DFT results

wurtzite ZnO (P63mc), S on O's site, charge +1, spin 1/2, about C1 symmetry, nucleus: Zn with 3 O at 1.95 to 1.96 Å and 1 S at 2.27 Å, 2.27 Å from the atom with the most spin / DD-PBE0 on HSE06 geometries (remark: this charge is never the stable one; not fully relaxed; probably depends on the cell's size; sensitive to the k-mesh; the isotropic part lacks core polarization) / isotropic hyperfine coupling constant of ⁶⁷Zn -10.2 MHz / Zn-67 anisotropic HFCC A<sub>dip</sub> (A∥ = A<sub>iso</sub> + 2A_dip) -1.04 MHz